Calculated properties

Sn-site Ga in free-standing 1T-SnS$_2$ single layer was studied in hybrid DFT (HSE06) (remark: the defect holds the carrier little better than the perfect sheet does; the same atoms are lower as another defect; such values missed their lab check), where its (+2/+1) level relative to the valence band maximum equals -0.59 eV, its (+2/+1) level's depth below the conduction band minimum equals 3.12 eV and its ε(+2/+1) − E$_{vac}$ equals -8.04 eV. The etch step *TiF + *O + HF(g) + HF(g) → *TiF-F + *O-H + HF(g) (HF splitting its H-F bond over TiF and O, with a second HF as the proton's relay) on fluorinated rutile TiO2(110), with 5.2 terminal F and 5.2 bridging F per nm² (1.15 nm² cell) was studied in RPBE//r2SCAN+rVV10 (remark: not checked against measurements; sensitive to the slab's thickness; the surface is metastable, as it has a lower form), where its reaction barrier with respect to the adsorbed reactant equals 1.44 eV, its TS energy relative to separated reactants equals 1.38 eV and its reverse reaction barrier with the products still adsorbed equals 0.43 eV. Within hybrid DFT (HSE06), isolated hydrogen adatom on an unsupported 2H-WS$_2$ monolayer (remark: such sites, shapes and spins missed their lab check) is found to have a height of the H atom above the outermost atomic plane (q = 0) of 1.10 Å, a Bader charge of the H atom in charge state 0 of 0.02 e, a total magnetic moment (spin only) in charge state -1 of 0.0 μB, a nearest-neighbor H–S distance in charge state -1 of 1.42 Å, a height of the H atom above the outermost atomic plane (q = -1) of 1.12 Å and a Bader charge of the H atom in charge state -1 of -0.07 e. the gas-phase dissociative ionization e⁻ + TiO(OH) → Ti(OH)⁺ + O + 2 e⁻ was studied in PBE0-D3(BJ)//ωB97X-D3(BJ) (remark: not checked against measurements; an electronic state is unsure), where its thermochemical threshold at 0 K equals 13.11 eV. Within DFT (r2SCAN), oxygen trapped by the titanium vacancy in NTi (Fm$\bar{3}$m) (oxygen with 3 Ti and 4 N in its coordination shell) (remark: not checked against measurements) is found to have a binding energy of interstitial oxygen to the vacancy excluding ZPE (positive for attraction) of 0.79 eV and a ZPE-corrected binding energy of interstitial oxygen to the vacancy (positive for attraction) of 0.81 eV. the reaction BC* → B* + C* on Si-terminated NiSi2(111) was studied in r2SCAN+rVV10//rev-vdW-DF2 (remark: the same calculation in rev-vdW-DF2 missed its lab check), where its activation energy from the adsorbed reactant equals 2.51 eV. Mo(CO)6 adsorbate on NH2/NH-terminated β-Si3N4(0001) (6.0 NH2 nm⁻², 6.0 NH nm⁻²) (not dissociated, surface concentration 0.67E14 cm-2) was studied in RPBE-D3//r2SCAN+rVV10 (remark: not checked against measurements), where its ΔE$_{ads}$ (negative means binding) equals -0.42 eV. Within rev-vdW-DF2, W(OH)Cl$_4$* dissociation into WCl$_4$* and OH* on W(110) (remark: this method puts whole depositions too far uphill) is found to have a reaction energy E$_{rxn}$, non-interacting separate adsorbates of -0.52 eV.